Computed values

GaN (gallium(III) nitride), Re(Ga), charge +2, spin 1, about C3v symmetry, nucleus: Ga with 4 N at 1.92 to 2.04 Å, 3.21 Å from the atom with the most spin, mean of 3 alike by DD-PBE0 on HSE06 geometries => nuclear quadrupole coupling constant (NQCC) of gallium-69 31.3 MHz, net spin within the atom's Voronoi cell 0.014 electrons